Simulation summary

At the binary-encounter-Bethe (BEB) theory on G0W0 levels//ωB97X-D3(BJ) level, gaseous NEt2 (name: diethylaminyl radical) (remark: not checked against measurements) shows an E(σ_max) for electron-impact ionization of 74 eV.
At the r2SCAN level, Ga on Nb's site in NbC (Fm-3m) (remark: not checked against measurements) shows a defect formation energy of dissolved Ga, chemical potentials fixed by bulk Ga and bulk Nb of 3.99 eV.
According to RPBE on r²SCAN geometries, Y impurity in AlOs (Pm-3m) (chemical potentials bounded by the elemental phases or spontaneous vacancy formation, competing compounds not considered) (remark: the same calculation in r2SCAN missed its lab check; this route is in doubt) has an Os-rich equilibrium activation enthalpy of diffusion via V_Os, with its most stable site as the zero of energy of 3.78 eV, an activation energy for Al-vacancy-mediated diffusion at equilibrium under Os-rich conditions, referenced to the most stable site of 5.40 eV, an activation energy for Os-vacancy-mediated diffusion at equilibrium under Al-rich conditions, referenced to the most stable site of 2.96 eV and an Al-rich equilibrium activation enthalpy of diffusion via V_Al, with its most stable site as the zero of energy of 7.48 eV.
According to r²SCAN with HSE06 band edges, the Ca_{Ta} defect in tantalum(V) nitride (Ta3N5) (Cmcm) (Wyckoff position 4c, coordinated by 6 N at 2.08 Å on average, μ_Ca = -2.25 eV and μ_Ta = -1.68 eV referenced to the elemental phases) (remark: a lower state may be missing; not converged with the cell's size; not checked against measurements) has a formation energy at the VBM for charge state +1 of 3.78 eV and a formation energy at the VBM for charge state 0 of 4.70 eV.
At the transition-state theory with Eckart tunneling on PBE0-D3(BJ)//ωB97X-D3(BJ) level, Ti(CH3)2Cl2 + Al(CH3)3 → Ti(CH3)3Cl + Al(CH3)2Cl (gas-phase ligand exchange) (remark: not checked against measurements; a lower saddle may exist; overstated, as the saddle lies below the reactants) shows a log10 of the high-pressure-limit rate constant (cm³ molecule⁻¹ s⁻¹) at 100 °C of -11.9, a log10 of the high-pressure-limit rate constant (cm³ molecule⁻¹ s⁻¹) at 200 °C of -12.4, a log10 of the high-pressure-limit rate constant (cm³ molecule⁻¹ s⁻¹) at 300 °C of -12.9 and a log10 of the high-pressure-limit rate constant (cm³ molecule⁻¹ s⁻¹) at 400 °C of -13.1.
According to r2SCAN, the C_{O}–N_{O} pair in monoclinic zirconia (charge +3, on the O site with 3 Zr at 2.05 to 2.16 Å, atom: C with 1 N at 1.18 Å and 2 Zr at 2.45 to 2.49 Å, part of the defect) has a C Bader charge q (ground state) of 0.70 e.
At the r2SCAN level, a-In-Ga-Sn-O (In:Ga:Sn = 1:1:1) containing an H_i defect (charge -1, H coordinated by Ga at 1.57 Å and In at 2.26 Å, nearest-neighbour O of H at 2.19 Å) (remark: a learned potential made the glass; this method's wavenumbers just missed their lab check) shows a highest H vibrational frequency in the harmonic approximation of 1924 cm-1 and a QTAIM charge of H of -0.43 e.
According to transition-state theory on HSE06//r²SCAN+rVV10 with r²SCAN+rVV10's prefactor, a lone Bi ad-atom directly on AlN(10-10), with no layer in between (remark: the same calculation in r2SCAN+rVV10 missed its lab check on barriers; assumes that the spin changes freely along the path) has a hopping rate per path in the easiest direction at 25 °C of 51 s⁻¹, a hopping rate per path in the easiest direction at 100 °C of 6500 s⁻¹, a hopping rate per path in the easiest direction at 250 °C of 1.7e+06 s⁻¹ and a hopping rate per path in the easiest direction at 400 °C of 3.6e+07 s⁻¹.
At the r2SCAN level, an O atom (bonded to 1 In and 3 Ga; 3.91 Å from the defect) at interstitial H (charge -1; as H on metal; nearest metals In at 1.9 Å, In at 2.0 Å, In at 2.7 Å, In at 2.9 Å and In at 3.5 Å) in amorphous 4:1:1 indium-gallium-zinc oxide (remark: such values missed their lab check; a learned potential made the glass; usually not the lowest form at this charge) shows an oxygen-17 quadrupolar coupling C_Q of -3.41 MHz and an asymmetry η_Q of the quadrupole coupling tensor of 0.85.
According to rev-vdW-DF2//r²SCAN+rVV10, the reaction O-Al(iBu)2* → O-AlH(iBu)* + Me2C=CH2 (β-hydride elimination; following O-H* + Al(iBu)3 → O-Al(iBu)2* + isobutane; the grafted Al is bonded to one O and one OH of the surface) on α-cristobalite SiO2(101) with a single-silanol surface concentration of 4.9 × 10¹⁴ cm⁻² (1.63 nm² surface cell) (remark: not checked against measurements; a higher saddle may lie on the way) has an energy barrier of 1.62 eV and an E(TS) − E(adsorbed products) of 0.53 eV.
According to PBEsol, the band of the Al-O stretch of OH bonded to two Al (mixed with the bend of OH bonded to two Al; 2 modes per cell) at the reacting site after the step Ru(dmbd)(CO)3 → Ru(dmbd)(CO)2* + CO (dmbd = 2,3-dimethylbutadiene) on hydroxylated α-Al2O3(0001), with 15.3 bridging OH per nm² (1.4 nm² cell) (remark: such values missed their lab check in r2SCAN+rVV10; the product may have lower forms; less sure, as it couples to atoms that were held) has a harmonic freq. (intensity-weighted avg.) of 638 cm-1.
According to r2SCAN, Sn-doped GaAs (F-43m, 6.9×10²⁰ cm⁻³, 3.12% of As sites substituted) (periodic charge-neutral doping, pristine r2SCAN lattice constants, SOC not included) (remark: not checked against measurements) has a spectral weight of the unfolded band at the Fermi surface of 67 %, a contribution of tin orbitals to the band on the Fermi surface (FS) of 14 % and a pre-doping band weight on the replaced atom at E_F of 2.3 %.
According to r²SCAN with HSE06 band edges + a hydrogenic model with r²SCAN's band mass, the Bi_{Mg} defect in ordered Mg0.5Zn0.5O (Pmc21) (ordered alloy) (remark: spin-orbit coupling matters here, and is left out; the host's gap may be too narrow) has a donor level (+/0) above E_v of 3.78 eV and a donor level (+/0) below E_c of 0.08 eV.
According to PBEsol on r²SCAN geometries, Pd on Al's site in Ru2Al3 (I4/mmm) (the lowest of the inequivalent sites, rich limits set by the pure elements or spontaneous vacancies, ignoring other compounds) (remark: not checked against measurements) has a dissolution energy of Pd from bulk Pd (Ru-rich) of 0.41 eV and a dissolution energy of Pd from bulk Pd (Al-rich) of 1.53 eV.
According to HSE06 on r²SCAN geometries, Al-site Cu in the core of the 30° Al-core Shockley partial in aluminum arsenide (AlAs) (F-43m) (Burgers vector 1/6⟨112⟩, line along ⟨110⟩, glide plane (111), core structure: glide set, with its core atoms paired along the line, one defect per 16.1 Å of line) (remark: the same calculation in r2SCAN missed its lab check in Si) has an E_b to the dislocation (E_b > 0 attractive), E_F at midgap, q_core = 0, q_bulk = -1 of 1.57 eV and an E_b to the dislocation (q = 0, E_b > 0 attractive) of 2.14 eV.
According to LAK on r²SCAN geometries, a Zn atom (bonded to 5 O; 2.35 Å from the defect) at interstitial H (charge +1; as a hydroxyl; nearest metals Zn at 2.4 Å, Zn at 2.5 Å, Zn at 2.5 Å, In at 2.6 Å and Zn at 2.6 Å) in amorphous In-Zn mixed oxide with a molar In-to-Zn ratio of 1:2 (remark: such values missed their lab check; a learned potential made the glass; the sign means little, as η is near 1) has a ⁶⁷Zn C_Q of -22.4 MHz.
According to rev-vdW-DF2//r²SCAN+rVV10, the reaction GaH(g) → GaH* (adsorption of a growth species) on H-covered GaN(000-1) (H on three top atoms in four, 1.05 nm² cell) (remark: not checked against measurements) has an adsorption energy E_ads (negative if bound) of -1.33 eV.
At the HSE06 level, the B_{Si}–P_{Si} pair in disilicon dinitride oxide (Si2N2O) (Cmc21) (charge +1, spin 1/2, about C1 symmetry, nucleus: O with 2 Si at 1.61 to 1.65 Å, 2.69 Å from the atom with the most spin) (remark: not fully relaxed) shows an atomic p spin population ρ_p (PAW sphere) of 0.020 electrons.
At the r2SCAN level, W-site Ta at the symmetric tilt grain boundary with (103) boundary plane and [010] tilt axis in C11b WSi2 (one segregated atom for every 1.00 nm² of boundary) (remark: not checked against measurements) shows a lowest segregation energy, referenced to a substitutional site in bulk WSi2 (negative values favour segregation) of -0.10 eV.
At the HSE06 (partly with r²SCAN force constants) + T-matrix and Boltzmann transport level, P on Zn's site in ZnTe (F-43m) (charge +1, no free-carrier scattering) (remark: the same calculation in r2SCAN missed its lab check on dopants that give free carriers; the defect's scattering is probably a little low; from a small supercell, whose images affect the defect strongly) shows a defect density threshold for 10% suppression of κ_ph at T = 300 K of 7.3e+17 per cm³ and a defect density threshold for 50% suppression of κ_ph at T = 300 K of 3e+19 per cm³.
According to r²SCAN with semicore states, an O atom (bonded to 3 In and 1 Ga at 1.86 to 2.29 Å) in amorphous In-Ga mixed oxide with a molar In-to-Ga ratio of 1:1 (no defects, quench #8) (remark: such values missed their lab check; a learned potential made the glass) has an oxygen-17 quadrupolar coupling C_Q of -2.00 MHz.
At the HSE06 on r²SCAN geometries level, an O atom (bonded to 2 In and 1 Ga; 3.47 Å from the defect) at an O vacancy holding one H (charge -1; as H on metal; the missing O was bonded to 4 In; nearest metals In at 1.7 Å, In at 2.3 Å, In at 2.4 Å, In at 2.7 Å and In at 3.2 Å) in amorphous In-Ga oxide (In:Ga = 3:1) (remark: such values missed their lab check; a learned potential made the glass; it may ionize in a larger cell; metals trap two of the electrons, and in HSE06 such forms are almost never as stable as charge +1) shows an oxygen-17 quadrupolar coupling C_Q of 5.51 MHz.
At the transition-state theory on RPBE//r²SCAN+rVV10 level, the reaction Cl* + H* → HCl(g) (recombinative desorption) at the two atoms of one dimer (Ge-Cl and Sn-H) on otherwise Cl-covered Ge(001)-2×1 (2.56 nm² cell) (remark: r2SCAN+rVV10 missed its lab check on barriers) shows a lg(k/s⁻¹) at 300 °C of 3.1, a lg(k/s⁻¹) at 400 °C of 4.6 and a lg(k/s⁻¹) at 500 °C of 5.7.
According to r2SCAN, a Zn atom (bonded to 3 O and 1 H; to 4 O without the defect; 1.73 Å from the defect) at an O vacancy with one H 4.0 Å away (charge -1; as H on metal; the missing O was bonded to 1 Ga and 2 Zn; the metals nearest to the vacant site are Zn at 1.4 Å, Zn at 1.7 Å, Ga at 2.1 Å, Ga at 3.1 Å and Zn at 3.2 Å) in amorphous Ga-Zn mixed oxide with a molar Ga-to-Zn ratio of 1:2 (remark: not checked against measurements; a learned potential made the glass; metals trap two of the electrons, and in HSE06 such forms are almost never as stable as charge +1; without the cell's charged background, about 0.2 eV higher per unit of positive charge; with the core hole its sign may differ) has an initial-state contribution to the Zn 1s binding energy shift from the average over Zn atoms in the defect-free film of 0.78 eV and a ΔE_B(Zn 1s, initial state) with respect to the same site in the defect-free cell of 0.87 eV.
According to LAK on r²SCAN geometries, an In atom (bonded to 5 O; 3.50 Å from the defect) at interstitial H (charge -1; as H on metal; nearest metals Zn at 1.7 Å, Zn at 1.8 Å, Zn at 1.9 Å, Ga at 3.5 Å and In at 3.5 Å) in amorphous 2:1:3 indium-gallium-zinc oxide (remark: such values missed their lab check, which had only other elements; a learned potential made the glass; usually not the lowest form at this charge; includes a lasting rearrangement of the glass) has a C_Q (e²qQ/h) of ¹¹⁵In of 134 MHz.
According to r2SCAN, the C_{Si} defect in beta-silicon nitride (total magnetic moment 1 μB for q = -3 and 0 μB for q = -4) (remark: one charge is never the lowest (negative U); it has rearranged away from the named sites; the same atoms are lower as another defect; an unsure charge correction) has a mass-weighted atomic displacement between the relaxed -3 and -4 charge states of 4.77 amu^½ Å and a largest single-atom relaxation between charge states -3 and -4 of 0.59 Å.
At the r²SCAN+rVV10 level, the reaction Se-Se + HCl → Se-Cl + H-Se of one molecule with one Se-Se bond in non-crystalline As2Se3 (at one typical 2.35 Å bond, attacked Se bonded to 1 Se and 1 As, leaving Se bonded to 1 Se and 1 As at 103° to the bond) (remark: a learned potential made the glass; other bonds change too; rough, as the saddle's unstable mode wasn't resolved) shows a zero-point energy (ZPE) contribution to the transition state energy, referenced to the isolated molecule and the empty glass of 0.03 eV.
At the RPBE//rev-vdW-DF2 level, the elementary step HCN* + * → CN* + H* on Ni2Al3(10-11) with Al termination (remark: not checked against measurements) shows a surface reaction energy ΔE, each adsorbate in its own cell of 0.50 eV.
According to ωB97M-V/C-PCM//B3LYP-D4, water attack facilitated by H3PO4(aq) on the SiN_x model cluster Si(NH2)3-NH2 with rupture of the Si–N bond (explicit solvation by 3 further H2O, 1 mol dm⁻³ etchant, by an associative mechanism) (remark: this method missed its lab check; the change with temperature is unreliable; ωB97M-V's Si-N barriers are far below those from measured etch rates) has a per-bond log10 TST rate (rate in s⁻¹) for 1 M etchant at T = 80 °C of 6.8 and a per-bond log10 TST rate (rate in s⁻¹) for 1 M etchant at T = 160 °C of 7.2.
At the r²SCAN+rVV10//rev-vdW-DF2 level, HF adsorbed on Si-terminated Mo3Si(110) precovered with 8.9 F per nm² (1.35 nm² surface supercell) (remark: the same calculation in rev-vdW-DF2 missed its lab check on clean surfaces; the surface itself rearranges) shows an adsorption energy ΔE_ads (exothermic negative) of -1.06 eV.
According to RPBE//rev-vdW-DF2, Cu(iPr-amd) adsorbed on Al/Cu-terminated θ-CuAl2(101) (iPr-amd: N,N'-diisopropylacetamidinate) (remark: the same calculation in rev-vdW-DF2 missed its lab check) has an adsorption energy ΔE_ads (exothermic negative) of -2.66 eV and a formation energy ΔE_f with respect to solid copper and gaseous CH4, NH3 and H2 of 8.21 eV.
At the r²SCAN+rVV10 level, wurtzite ZnO with Ca replacing Zn at the 180° domain wall on (21-30) (IDB* wall with one kink per 2.5 unit cells, moving by kink propagation, q = 0, wall area per defect 89 Å²) shows a shortest bond length of Ca at its most favourable position at the domain wall of 2.18 Å, a Bader charge of Ca at its most stable site at the domain wall of 1.54 e, a shortest bond length of Ca in the energetically favoured domain of 2.18 Å and a Bader charge on Ca in the energetically favored domain of 1.54 e.